First-principles data

When the reaction Ru(C6H6)(chd) → Ru(C6H6)* + chd (Ru(C6H6)(chd) = (benzene)(1,3-cyclohexadiene)ruthenium) at a full inhibitor layer of bis(dimethylamino)dimethylsilane (bound by SiMe2(NMe2)2 + H* → SiC4H12N* + C2H7N; 2.1 per nm²), less one molecule per cell, on amorphous SiO2 with 4.1 OH per nm² (1.45 nm² cell, gas at 10 Pa) is calculated with transition-state theory on ωB97M-V//r2SCAN+rVV10 (remark: not checked against measurements; from a constrained structure, not a true saddle; one patch of a glass that a learned potential made; other bonds change too; the constraint may raise the top; the reference layer relaxed to a lower form; the slab has a lower form; the true top may be higher; with estimated vibrations), the log10 of the net rate per site in s⁻¹, ignoring competing reactions (150 °C) is -33.0, the log10 of the net rate per site in s⁻¹, ignoring competing reactions (250 °C) is -26.9 and the log10 of the net rate per site in s⁻¹, ignoring competing reactions (350 °C) is -22.8.
When the reaction MoO2Cl2 → MoO2Cl* + Cl* at a full inhibitor layer of hexafluoroacetylacetone (enol) (bound by Hhfac → C5HO2F6* + ½ H2; 2.6 per nm²), less one molecule per cell, on bare Mo(110) (1.54 nm² cell, gas at 10 Pa) is calculated with transition-state theory on rev-vdW-DF2//r2SCAN+rVV10 (remark: not checked against measurements; the product can fall back, so it assumes a further step that takes 1 s; with estimated vibrations), the log10 of the net rate per site in s⁻¹, ignoring competing reactions (250 °C) is 1.0, the log10 of the net rate per site in s⁻¹, ignoring competing reactions (400 °C) is 0.8 and the log10 of the net rate per site in s⁻¹, ignoring competing reactions (550 °C) is 0.6.
We ran transition-state theory on r2SCAN+rVV10 on the reaction Ru(chd)(CO)3 → Ru(chd)(CO)3* (between the inhibitors; Ru(chd)(CO)3 = tricarbonyl(1,3-cyclohexadiene)ruthenium) at a full inhibitor layer of ethanol (bound by EtOH → C2H5O* + ½ H2; 5.7 per nm²), less one molecule per cell, on pristine Ru(0001) (1.57 nm² supercell, gas pressure 10 Pa) (remark: not checked against measurements; from a constrained structure, not a true saddle; other bonds change too; the top may be a constrained point on the way into the layer; with estimated vibrations) and found that its log10 of the net rate per site in s⁻¹, ignoring competing reactions (150 °C) is -5.6, its log10 of the net rate per site in s⁻¹, ignoring competing reactions (250 °C) is -5.2 and its log10 of the net rate per site in s⁻¹, ignoring competing reactions (350 °C) is -4.9.
We ran transition-state theory on rev-vdW-DF2//r2SCAN+rVV10 on the reaction HfCp(NMe2)3 → C11H22HfN3* + H* (by C-H scission; HfCp(NMe2)3 = (cyclopentadienyl)tris(dimethylamido)hafnium) at a full inhibitor layer of 2,2,6,6-tetramethyl-3,5-heptanedione (enol) (bound by Hthd → C11H19O2* + ½ H2; 1.3 per nm²) on pristine W(110) (1.48 nm² supercell, gas pressure 10 Pa) (remark: not checked against measurements; a product has no bond to the surface, and might desorb; assumes that the H is carried off; with estimated vibrations) and found that its log10 of the net rate per site in s⁻¹, ignoring competing reactions (150 °C) is -11.4, its log10 of the net rate per site in s⁻¹, ignoring competing reactions (250 °C) is -10.6 and its log10 of the net rate per site in s⁻¹, ignoring competing reactions (350 °C) is -10.0.
When the reaction N-H* + MoO2Br2 → N-MoO2Br* + HBr at a full inhibitor layer of acetic acid (bound by AcOH + NH2* → C2H3O2* + NH3; 4.3 per nm²) on amorphous Si3N4 with 4.3 NH2 and 4.3 NH per nm² (1.16 nm² cell, gas at 10 Pa) is calculated with transition-state theory on optB88-vdW//r2SCAN+rVV10 (remark: not checked against measurements; its edge-sharing tetrahedra may be unusually reactive; one patch of a glass that a learned potential made; the slab has a lower form; with estimated vibrations), the log10 of the net rate per site in s⁻¹, ignoring competing reactions (250 °C) is -5.1, the log10 of the net rate per site in s⁻¹, ignoring competing reactions (400 °C) is -4.1 and the log10 of the net rate per site in s⁻¹, ignoring competing reactions (550 °C) is -3.4.
We ran transition-state theory on r2SCAN+rVV10 on the reaction Ru(tmm)(CO)3 → Ru(tmm)(CO)2* + CO* (Ru(tmm)(CO)3 = tricarbonyl(trimethylenemethane)ruthenium) at a full inhibitor layer of aniline (bound by aniline → C6H6N* + ½ H2; 5.4 per nm²), less one molecule per cell, on pristine Cu(111) (1.48 nm² supercell, gas pressure 10 Pa) (remark: not checked against measurements; a surface atom is drawn up, over an unknown barrier; from a constrained structure, not a true saddle; the final products' energy is unknown; with estimated vibrations) and found that its log10 of the net rate per site in s⁻¹, ignoring competing reactions (150 °C) is -35.5, its log10 of the net rate per site in s⁻¹, ignoring competing reactions (250 °C) is -28.8 and its log10 of the net rate per site in s⁻¹, ignoring competing reactions (350 °C) is -24.3.
When the reaction [C4H10O3P]H* + Ru(EtCp)2 → [C4H10O3P]Ru(EtCp)* + EtCpH (Ru(EtCp)2 = bis(ethylcyclopentadienyl)ruthenium) at a full inhibitor layer of butylphosphonic acid (bound by BuPO3H2 + OH* → PC4H10O3* + H2O; 3.3 per nm²) on amorphous HfO2 with 6.7 OH per nm² (1.19 nm² cell, gas at 10 Pa) is calculated with transition-state theory on r2SCAN+rVV10 (remark: not checked against measurements; from a constrained structure, not a true saddle; one patch of a glass that a learned potential made; with estimated vibrations), the log10 of the net rate per site in s⁻¹, ignoring competing reactions (150 °C) is -25.9, the log10 of the net rate per site in s⁻¹, ignoring competing reactions (250 °C) is -21.3 and the log10 of the net rate per site in s⁻¹, ignoring competing reactions (350 °C) is -18.2.
When the reaction Ru(chd)(CO)3 → Ru(chd)(CO)2* + CO* (Ru(chd)(CO)3 = tricarbonyl(1,3-cyclohexadiene)ruthenium) at a full inhibitor layer of acetic acid (bound by AcOH → C2H3O2* + ½ H2; 5.6 per nm²), less one molecule per cell, on bare TiN(100) (1.78 nm² cell, gas at 10 Pa) is calculated with transition-state theory on rev-vdW-DF2//r2SCAN+rVV10 (remark: not checked against measurements; from a constrained structure, not a true saddle; its electronic state is in doubt; the product can fall back, so it assumes a further step that takes 1 s; with estimated vibrations), the log10 of the net rate per site in s⁻¹, ignoring competing reactions (150 °C) is -14.7, the log10 of the net rate per site in s⁻¹, ignoring competing reactions (250 °C) is -14.8 and the log10 of the net rate per site in s⁻¹, ignoring competing reactions (350 °C) is -14.9.
When the reaction CHO2* + H2 → HCOOH + H* at a full inhibitor layer of HCOOH (bound by HCOOH + OH* → CHO2* + H2O; 4.5 per nm²) on amorphous Al2O3 with 7.2 OH per 100 Å² of surface (1.11 nm² supercell, gas pressure 10 Pa) is calculated with transition-state theory on rev-vdW-DF2//r2SCAN+rVV10 (remark: r2SCAN+rVV10 missed its lab check on layers' densities and losses; one patch of a glass that a learned potential made; the loss may only thin the layer; the slab has a lower form), the log10 of the net rate per site in s⁻¹, ignoring competing reactions (150 °C) is -18.4, the log10 of the net rate per site in s⁻¹, ignoring competing reactions (250 °C) is -13.4, the log10 of the net rate per site in s⁻¹, ignoring competing reactions (350 °C) is -10.1 and the log10 of the net rate per site in s⁻¹, ignoring competing reactions (450 °C) is -7.7.